First-principles data

interstitial hydrogen in a stack of amorphous HfO2 sandwiched between Ru(0001) electrodes (7.5 Å from the electrode's outer plane at interface 1, in the amorphous HfO2, 10.5×10¹³ per cm²) was studied in LAK (remark: one site in one model), where its formal charge state of the defect at the electrode's EF equals 1 e, its defect-induced gain in Bader electrons of the electrode equals 0.42 and its Bader charge of the H atom equals 0.63 e.
Within r2SCAN with HSE06 band edges + a hydrogenic model with r2SCAN's band mass, a Na interstitial (Na_i) in ordered inverse spinel zinc orthostannate [P4122, tetragonal] (in the growth that favours it most, with chemical potentials relative to the elements of -1.57 eV for Na) (remark: a lower state may be missing; not checked against measurements) is found to have a defect formation energy at the valence band maximum (q = 0) of 2.25 eV.
the gas-phase reaction RhCp(CO)(PF3) → RhCp(CO) + PF3 was studied in a collision-limit estimate on ωB97M-V//PBE0-D3(BJ) (remark: not checked against measurements; a ground state's spin is unsure), where its common logarithm of an upper bound on the high-pressure-limit rate constant in s⁻¹ at 200 °C equals -5.6, its common logarithm of an upper bound on the high-pressure-limit rate constant in s⁻¹ at 300 °C equals -1.2 and its common logarithm of an upper bound on the high-pressure-limit rate constant in s⁻¹ at 400 °C equals 1.8.
Within DD-PBE0 on HSE06 geometries, the vacancy-N pair (V_O–N_O) in baddeleyite (zirconia) (charge 0, spin 1/2, on the O site with 4 Zr at a mean 2.21 Å and the O site with 3 Zr at a mean 2.09 Å, about C1 symmetry, nucleus: Zr with 5 O at 2.09 to 2.18 Å and 1 N at 2.12 Å, 4.14 Å from the atom with the most spin) (remark: not checked against measurements) is found to have a quadrupolar coupling constant of ⁹¹Zr of -63.7 MHz.
a 2-atom Bi cluster on Si(111), with one H on each top Si atom (lowest heaped or upright form) was studied in r2SCAN+rVV10, where its r_min(Bi-Bi) within the cluster equals 2.66 Å, its minimum distance to surface H atoms equals 3.19 Å, its sum of the Bader charges of the cluster atoms equals 0.04 e, its net spin magnetisation of the cluster by Hirshfeld partitioning equals 0.0 μ_B and its energy to detach the cluster from the support with its shape held frozen (positive if bound) equals 0.20 eV.
The reaction SiH2Cl2(g) → SiH2Cl* + Cl* (dissociative adsorption; SiH2Cl goes to the Ge atom and Cl to the Si atom) at two neighbouring rebonded atoms at a step's foot (bare Si and bare Ge) on stepped Si(001)-(2×1) with rebonded SB steps, H-terminated except at the reaction site (4.73 nm² cell) was studied in r2SCAN+rVV10, where its ZPE(TS) − ZPE(adsorbed state) equals -0.01 eV, its zero-point vibrational energy (ZPVE) correction to the TS energy, relative to the separated reactants equals -0.01 eV, its zero-point correction to E_ads before reaction equals 0.01 eV and its change in zero-point energy from the separated reactants to the product equals 0.02 eV.
the aqueous cleavage of the Si-N bond of Si(NHSiH3)(OSiH3)(OH)-NHSiH3 (a cluster model of silicon oxynitride) by H3PO4 (3 further explicit waters, etchant at 1 mol/L, associative path) was studied in ωB97M-V/SMD//B3LYP-D4 (remark: this method missed its lab check), where its electronic complexation energy (reactant complex minus separated reactants) equals -42.0 kJ mol⁻¹, its electronic energy of the first saddle point (Si–O bond formation) measured from the separated reactants equals -43.8 kJ mol⁻¹, its relative electronic energy of the adduct intermediate (separated reactants set to zero) equals -80.6 kJ mol⁻¹, its electronic energy of the second transition state (Si–N bond breaking) with respect to the isolated reactants equals -58.6 kJ mol⁻¹ and its electronic energy change from the isolated reactants to the product complex equals -106.9 kJ mol⁻¹.
Within HSE06-D3(BJ)//r2SCAN+rVV10 with a ωB97M-V cluster correction, the reaction Si2H6(g) → SiH3* + SiH3* (dissociative adsorption; SiH3 goes to the Si atom and SiH3 to the Sn atom) at the two atoms of one dimer (bare Si and bare Sn) on otherwise H-terminated Si(001)-(2×1) (2.36 nm² cell) (remark: r2SCAN+rVV10 missed its lab check on barriers; one fragment hasn't reached its own site) is found to have a forward reaction barrier from the adsorbed state of 0.42 eV, an apparent activation energy (TS relative to the separated reactants) of -0.21 eV and an overall reaction barrier, maximum energy rise from any state to a subsequent state of 0.42 eV.
Te substituting for Cu at an intrinsic stacking fault (ISF) on (111) in copper (Cu) [Fm-3m, cubic] was studied in r2SCAN (remark: this method missed its lab check), where its Δγ per 1% of sites (dilute random solution estimate) equals -13.1 mJ/m².
Within harmonic transition-state theory on rev-vdW-DF2, CH2NH(ads) → CH2(ads) + NH(ads) on Al-terminated theta-CuAl2(001) (remark: this method missed its lab check on barriers) is found to have a log10 of the forward rate constant in s⁻¹ at 200 °C of -0.4, a log10 of the forward rate constant in s⁻¹ at 300 °C of 2.1, a log10 of the forward rate constant in s⁻¹ at 400 °C of 3.9, a log10 of the reverse rate constant in s⁻¹ at 300 °C, per site at unit coverages of -7.3 and a log10 of the reactive sticking probability at 300 °C of 0.0.
Within r2SCAN, oxygen vacancy near the a-HfO2/a-InGaZnO4 interface (5.6 Å into the amorphous HfO2 from interface 2, total charge +2, reaction: H in the O vacancy + H on a nearby anion → the vacancy + H2) (remark: one path at one site in one model; the H2 is bound to the site; an end point may not be fully relaxed; may include a change elsewhere in the stack; the reactants have a lower arrangement; not checked against measurements) is found to have an activation barrier in the forward direction of 0.12 eV.
the unimolecular gas-phase decomposition of SnH(NH2) to SnH + NH2 was studied in r2SCAN-D4//ωB97X-D3(BJ) (remark: not checked against measurements), where its BDE at 0 K equals 3.08 eV.
the Ga + Hf system (two neutral atoms in free space) (lowest electronic state found, relative to the separate atoms) was studied in scalar-relativistic MP2 (remark: not checked against measurements), where its pair potential V(r) at r = 0.9 Å equals 265.8 eV.
amorphous WN with one added Al atom (relaxed from the largest voids, mean over sites) was studied in r2SCAN (remark: a learned potential made the glass), where its Bader charge of Al at its equilibrium site equals 2.39 e, its V_Bader(Al) at the energy minimum equals 4.3 Å³, its magnetic moment of Al at its equilibrium site equals 0.0 μ_B and its dNN of Al at its relaxed site equals 1.85 Å.
Within r2SCAN+rVV10, one CO molecule on a defect-free, unsupported hexagonal SiO2 bilayer membrane (at the transition state for passing through) is found to have a COM distance from the sheet midplane of 1.88 Å, an angle between the line from the molecule's O to its C and the normal that points away from the sheet of 180 degrees, a molecular Bader charge of -0.02 e, a shortest distance from the molecule's O to the sheet's O of 2.70 Å, a minimum distance between C of the molecule and Si of the sheet of 3.09 Å and a O-C bond length in the molecule of 1.133 Å.
Within r2SCAN+rVV10, the reaction Ta(NMe2)5 → Ta(NMe2)4* + NMe2* (Ta(NMe2)5 = pentakis(dimethylamido)tantalum) at a full inhibitor layer of acetic acid (bound by AcOH → C2H3O2* + ½ H2; 7.4 per nm²) on bare W(110) surface (1.48 nm² cell) (remark: not checked against measurements; a surface atom is drawn up, over an unknown barrier; from a constrained structure, not a true saddle; the inhibitors move aside, over an unknown barrier) is found to have an apparent barrier (transition state vs. separated reactants) of 6.97 eV, a transition-state energy relative to the adsorbed state of 7.61 eV and a shift of the transition-state energy by the inhibitor, inhibited less uninhibited surface, each at its best site of 9.51 eV.
B on C's site next to interstitial O in 4H-SiC [P63mc] (4H polytype, charge +1, Cs symmetry, local vibrational mode: the highest of 4, mainly a stretch of O-B) was studied in RPBE at r2SCAN's lattice, where its harmonic vibrational frequency equals 1200 cm-1.
Within harmonic transition-state theory on RPBE//rev-vdW-DF2, the elementary step TaBr* + H* → Ta* + HBr* on TaSi2(10-12) with Si termination (remark: the saddle is mainly another motion than the bond's breaking) is found to have a log10 k_fwd (s⁻¹ per site, unit coverages) at 200 °C of -14.2, a log10 k_fwd (s⁻¹ per site, unit coverages) at 300 °C of -9.2, a log10 k_fwd (s⁻¹ per site, unit coverages) at 400 °C of -5.6 and a log10 of the reverse rate constant in s⁻¹ at 300 °C, per site at unit coverages of 13.1.
NH3 on β-Si3N4(0001) terminated by 6.0 Si-H plus 6.0 NH per nm² (coverage 0.67 per nm², intact) was studied in r2SCAN+rVV10, where its substrate deformation energy E_def,sub equals 0.03 eV, its adsorbate strain energy (distortion/interaction analysis) equals 0.00 eV, its interaction energy between the distorted adsorbate and distorted surface equals -0.38 eV, its nonlocal vdW term of the adsorption energy equals -0.10 eV, its change in zero-point energy upon adsorption equals 0.04 eV and its highest harmonic wavenumber of the adsorbate equals 3572 cm-1.
Within LAK on r2SCAN geometries, a Ga atom (bonded to 5 O; 3.88 Å from the defect) at interstitial H (charge -1; as a hydroxyl; nearest metals Ga at 2.5 Å, Ga at 2.6 Å, Ga at 2.6 Å, In at 2.7 Å and Ga at 3.4 Å) in amorphous In-Ga-Zn oxide (In:Ga:Zn = 1:2:1) (remark: such values missed their lab check; a learned potential made the glass; metals trap two of the electrons, and in HSE06 such forms are almost never as stable as charge +1; includes a lasting rearrangement of the glass; the sign means little, as η is near 1) is found to have a ⁷¹Ga C_Q of 10.1 MHz.
Within r2SCAN, P-4m2 Si3Ge with 3.8×10²⁰ In atoms/cm³ occupying 1.04% of the Si positions (ordered alloy, periodic array of neutral dopants, site beside 2 Si and 2 Ge, at the undoped r2SCAN lattice, site symmetry mm2) (remark: not checked against measurements; another form is close in energy, and other methods may prefer it) is found to have a ⟨dNN⟩ around In of 2.534 Å, a min. NN distance of In of 2.514 Å, a longest In nearest-neighbor bond length of 2.553 Å, an In off-center displacement of 0.03 Å, an average distance from the original host atom to its nearest neighbors before substitution of 2.379 Å and a mean lattice strain Δa/a on cell relaxation of 0.151 %.
the aqueous half-reaction [CrCl2(H2O)4]⁺ + e⁻ ⇌ [CrCl2(H2O)3] + H2O was studied in r2SCAN-D4/SMD//B3LYP-D4 with 12 explicit outer waters (remark: the method's mean absolute error on like measurements is 0.30 V), where its E°_red (vs. SHE) equals -0.77 V.
A Co interstitial (Co_i) in sinoite (disilicon dinitride oxide) was studied in r2SCAN with HSE06 band edges (remark: a lower state may be missing; less sure for a partly filled d or f shell; an unsure finite-size correction; the host's gap may be too narrow), where its (+1/+2) defect level above the top of the valence band equals 1.76 eV and its (+1/+2) defect level below the bottom of the conduction band equals 4.85 eV.
Within r2SCAN, Ti-doped polar orthorhombic ZrO2 (Pca2₁) with Ti on 6.25% of cation sites ((111) film at -1% biaxial strain, one quasi-random Zr30Ti2O64 cell, uniform polarization reversal with oxygen crossing the cation planes, through Pbcm) (remark: not checked against measurements) is found to have an energy barrier to polarisation reversal, ΔEb of 123.5 meV per formula unit, a reaction energy of polarization switching, E_final − E_initial, without dopant rearrangement of -2.4 meV per formula unit and a Psp (half the switching charge along c) of 68.8 μC/cm².
Within r2SCAN, an O atom (bonded to 1 In, 1 Ga and 2 Zn; 2.49 Å from the defect) at an O vacancy holding one H (charge +1; as H on metal; the missing O was bonded to 2 In and 2 Ga; nearest metals Ga at 1.8 Å, In at 2.1 Å, Ga at 2.3 Å, In at 2.5 Å and In at 3.6 Å) in amorphous InGaZnO4 cooled from the melt at 270 K/ps (remark: such values missed their lab check; a learned potential made the glass) is found to have a NQCC C_Q for ¹⁷O of 4.54 MHz and a η (EFG) of 0.89.
the step in which adsorbed CH2C(O)CHCO and adsorbed O react to give adsorbed CHC(O)CHCO and adsorbed OH on Ru(10-11) was studied in r2SCAN+rVV10//rev-vdW-DF2 (remark: not checked against measurements), where its ΔE_rxn (species adsorbed separately) equals 0.71 eV.
Al at the Ge position (Al_Ge) in rhombohedral germanium telluride was studied in HSE06, where its d_min(Al–Te), q = +1 equals 2.75 Å and its aluminum displacement from the lattice site in the +1 charge state equals 0.15 Å.
a free-standing rutile (P42/mnm) SnO2(001) slab with 8 cation layers (bare) was studied in one-shot HSE06 on r2SCAN+rVV10 orbitals and geometries (remark: not checked against measurements; a one-shot gap may be too wide; the k-mesh can miss a band edge), where its E_vac − E_CBM averaged over both faces equals 5.29 eV and its theoretical Eg (counting any surface states) equals 2.31 eV.
Ti in place of one Ni atom 3.8 Å below the Si-terminated NiSi2(111) surface was studied in rev-vdW-DF2 (remark: a whole plane shifted sideways, so it may depend on the slab's size), where its height h of Ti above the top atoms of the bare surface equals -3.57 Å, its off-site displacement of Ti equals 0.24 Å, its shortest d(Ti–Si) equals 2.46 Å, its Bader charge of the titanium atom equals 0.99 e and its maximum relaxation distance of any host atom equals 0.58 Å.
The N–vacancy complex in titanium (Ti) [P63/mmc, hexagonal] (N next to 6 Ti, including the vacancy's formation, N taken from N2 gas) was studied in r2SCAN (remark: not checked against measurements; a site further from the vacancy may bind it more), where its E_sol (no ZPE) equals -1.77 eV and its zero-point-corrected energy of solution ΔE_sol equals -1.75 eV.
Within transition-state theory on ωB97M-V//r2SCAN+rVV10, the reaction Hf(NMe2)4 → HfC8H24N4(H)* (in which the surface's O-H bond parts, with what it took from the surface in brackets; Hf(NMe2)4 = tetrakis(dimethylamido)hafnium) at a full inhibitor layer of trimethoxy(propyl)silane (bound by Si(nPr)(OMe)3 + H* → SiC5H13O2* + CH4O; 2.5 per nm²) on amorphous HfO2 with 6.7 OH per nm² (1.19 nm² cell, gas at 10 Pa) (remark: not checked against measurements; an unconfirmed saddle; one patch of a glass that a learned potential made; with estimated vibrations) is found to have an Arrhenius activation energy for reaction from the adsorbed state (250 °C) of 0.89 eV, a base-10 logarithm of the unimolecular rate constant from the adsorbed state in s⁻¹ at 250 °C of 1.3, a log10(k_−1/s⁻¹) for the reverse step at 250 °C of 12.1 and a log10 of forward reaction events per site per second at 250 °C, disregarding the reverse reaction of -7.3.
Within harmonic transition-state theory on RPBE//rev-vdW-DF2, the reaction SiN(CH3)2* → N(CH3)2* + Si* on Si-terminated tetragonal MoSi2(112) (remark: no saddle, as the path falls straight to the products) is found to have a log10 of the reverse rate constant in s⁻¹ at 300 °C, per site at unit coverages of 5.9.